First-principles data

According to r2SCAN+rVV10, Ca3Cu2Sn2P4 (P-3m1) has a plasma energy of 0.59 eV, a root-mean-square Fermi velocity of 2.56 ×10⁵ m/s, a λ × ρ0 of 385 ×10⁻¹⁶ Ω m², a smallest intraband plasma frequency of 0.39 eV, a largest principal plasma frequency of 0.67 eV and a ρ0λ along the best axis of 310 ×10⁻¹⁶ Ω m².
According to r2SCAN meta-GGA, SrMg2In2 (P4/nmm) has a plasma energy of 4.84 eV, a root-mean-square Fermi velocity of 7.27 ×10⁵ m/s, a λ × ρ0 of 15.9 ×10⁻¹⁶ Ω m², a smallest intraband plasma frequency of 3.47 eV, a largest principal plasma frequency of 5.40 eV and a ρ0λ along the best axis of 13.0 ×10⁻¹⁶ Ω m².
According to r2SCAN meta-GGA, TiVCo (Cmcm) has a plasma energy of 3.89 eV, a root-mean-square Fermi velocity of 3.22 ×10⁵ m/s, a λ × ρ0 of 11.7 ×10⁻¹⁶ Ω m², a smallest intraband plasma frequency of 2.83 eV, a largest principal plasma frequency of 4.50 eV and a ρ0λ along the best axis of 8.65 ×10⁻¹⁶ Ω m².
According to r2SCAN meta-GGA, VNi2Pd6 (C2/m) has a plasma energy of 3.61 eV, a root-mean-square Fermi velocity of 2.75 ×10⁵ m/s, a λ × ρ0 of 13.1 ×10⁻¹⁶ Ω m², a smallest intraband plasma frequency of 3.35 eV, a largest principal plasma frequency of 4.00 eV and a ρ0λ along the best axis of 11.4 ×10⁻¹⁶ Ω m².
According to r2SCAN meta-GGA, SrNiPtSi2 (I-4m2) has a plasma energy of 5.15 eV, a root-mean-square Fermi velocity of 5.71 ×10⁵ m/s, a λ × ρ0 of 11.0 ×10⁻¹⁶ Ω m², a smallest intraband plasma frequency of 4.97 eV, a largest principal plasma frequency of 5.24 eV and a ρ0λ along the best axis of 9.97 ×10⁻¹⁶ Ω m².
At the r2SCAN meta-GGA level, W2Rh2Pt (C2/c) shows a plasma energy of 3.56 eV, a root-mean-square Fermi velocity of 3.29 ×10⁵ m/s, a λ × ρ0 of 13.9 ×10⁻¹⁶ Ω m², a smallest intraband plasma frequency of 3.05 eV, a largest principal plasma frequency of 4.01 eV and a ρ0λ along the best axis of 11.2 ×10⁻¹⁶ Ω m².
According to r2SCAN meta-GGA, CaCu4Al8 (I4/mmm) has a plasma energy of 4.49 eV, a root-mean-square Fermi velocity of 7.43 ×10⁵ m/s, a λ × ρ0 of 19.4 ×10⁻¹⁶ Ω m², a smallest intraband plasma frequency of 4.42 eV, a largest principal plasma frequency of 4.52 eV and a ρ0λ along the best axis of 19.1 ×10⁻¹⁶ Ω m².
At the r2SCAN meta-GGA level, SrLaZn10 (Pmmm) shows a plasma energy of 4.65 eV, a root-mean-square Fermi velocity of 6.68 ×10⁵ m/s, a λ × ρ0 of 16.5 ×10⁻¹⁶ Ω m², a smallest intraband plasma frequency of 3.89 eV, a largest principal plasma frequency of 5.55 eV and a ρ0λ along the best axis of 12.6 ×10⁻¹⁶ Ω m².
At the r2SCAN meta-GGA level, EuRu2Ge2 (I4/mmm) shows a plasma energy of 2.92 eV, a root-mean-square Fermi velocity of 2.96 ×10⁵ m/s, a λ × ρ0 of 19.7 ×10⁻¹⁶ Ω m², a smallest intraband plasma frequency of 2.89 eV, a largest principal plasma frequency of 2.93 eV and a ρ0λ along the best axis of 19.1 ×10⁻¹⁶ Ω m².
According to r2SCAN meta-GGA, Sc3RuAg2 (P4/mmm) has a plasma energy of 4.74 eV, a root-mean-square Fermi velocity of 5.18 ×10⁵ m/s, a λ × ρ0 of 12.2 ×10⁻¹⁶ Ω m², a smallest intraband plasma frequency of 4.53 eV, a largest principal plasma frequency of 5.12 eV and a ρ0λ along the best axis of 10.4 ×10⁻¹⁶ Ω m².
According to r2SCAN meta-GGA, Ir2CuZn8 (Immm) has a plasma energy of 5.17 eV, a root-mean-square Fermi velocity of 6.59 ×10⁵ m/s, a λ × ρ0 of 12.8 ×10⁻¹⁶ Ω m², a smallest intraband plasma frequency of 4.18 eV, a largest principal plasma frequency of 6.16 eV and a ρ0λ along the best axis of 9.59 ×10⁻¹⁶ Ω m².
At the r2SCAN meta-GGA level, SmRu2 (P63/mmc) shows a plasma energy of 3.58 eV, a root-mean-square Fermi velocity of 2.92 ×10⁵ m/s, a λ × ρ0 of 12.6 ×10⁻¹⁶ Ω m², a smallest intraband plasma frequency of 3.53 eV, a largest principal plasma frequency of 3.68 eV and a ρ0λ along the best axis of 11.5 ×10⁻¹⁶ Ω m².